First-principles data

intermediate of the gas-phase ligand exchange Ta(N(CH3)2)5 + AlH(CH3)2 → TaH(N(CH3)2)4 + Al(N(CH3)2)(CH3)2, singlet, with both the old and the new bonds
functional: ωB97X-D3(BJ)
Al-N distance (bond that the reaction forms): 1.95 Å
Al-N Mayer bond order (bond that the reaction forms): 0.64